1. clean In2O3(111) (bixbyite, space group Ia-3), surface In atom (bonded to 5 O, and to O of the adsorbate; 1.2 Å below the adsorbate-free surface's top heavy atom; one of 2 alike) beside intact adsorbed hexafluoroacetylacetone (enol), adsorption density 0.56 nm⁻²: PBEsol ΔSCF on r²SCAN+rVV10 geometries (remark: its lab check passed, but had no case like this; its calibration, in a metal, may not carry over) EB(In 3d5/2) (adsorbate-free surface E_vac = 0, calibrated to one experimental line) 449.42 eV